Calculated properties

According to DFT (r2SCAN), the (010) surface of Ba2VN3 (space group Cmce) has a surface energy γ of 0.50 J/m2. As measured, CoAs (Pnma) has a formation enthalpy of -40.6 kJ/mol (298.15 K). At the DFT (PBEsol) level, the cobalt arsenide CoAs (space group No. 62) shows a heat of formation of -0.36 eV per atom. At the DFT (r2SCAN) level, intermetallic FeAl5 (space group No. 140) shows a mean atomic volume of 15.7 Å3/atom. According to DFT (r2SCAN), the (041) surface of LaPd3Pt2 (space group Cmmm) has a surface energy γ of 1.51 J/m2. According to DFT (r2SCAN), intermetallic MnGa2 (space group No. 123) has a heat of formation of -0.16 eV per atom. At the DFT (r2SCAN) level, a (10-1)-oriented surface of scandium aluminum nitride ScAl3N4 (space group No. 8) shows a surface energy γ of 1.94 J/m2. At the hybrid DFT (HSE06) level, Mg2SSe (space group No. 115) shows a calculated direct band gap of 3.86 eV. According to DFT (r2SCAN), SrCa3Si4 (space group Pmm2) has a heat of formation of -0.58 eV per atom. According to G0W0 from r2SCAN (with r2SCAN's spin-orbit coupling added), orthorhombic Al2Mo3O12 has a calculated direct QP gap (G₀W₀+SOC) of 6.64 eV and a calculated energy difference between the lowest direct and fundamental quasiparticle gaps (G₀W₀ including spin–orbit coupling) of 0.05 eV. At the DFT (r2SCAN) level, Fe2Ge2NSr2 (001) (space group No. 12) shows a r2SCAN molecular adsorption energy of H2 of -0.11 eV. At the G0W0 with spin-orbit coupling level, Br4RbSTa (space group No. 5) shows a calculated E_gap of 3.60 eV. At the DFT (r2SCAN) level, the (331) surface of Co2CrGa (space group Fm-3m) shows a surface energy γ of 2.45 J/m2. According to DFT (r2SCAN), a B interstitial (B_i) in intermetallic Co8Ni3 (space group No. 12) has an Eb of one added B atom of -0.72 eV, a ΔV_rel(B_i) of 7.9 Å³ and a total magnetic moment of the cell with one extra B atom relative to the pristine cell of -1.24 Bohr magnetons. At the hybrid DFT (HSE06) level, Ca3PbSe4 (space group R-3m) shows a calculated direct band gap of 2.53 eV and a calculated band gap in the presence of spin-orbit coupling of 2.07 eV. At the DFT (r2SCAN) level, double perovskite Ba2InO6Ta (100) shows an adsorption energy for NH3 bound to a cationic metal or metalloid centre of -1.03 eV. At the DFT (r2SCAN) level, Be16OTe31Zn16 (211) (space group No. 44) shows a surface energy γ of 0.45 J/m2.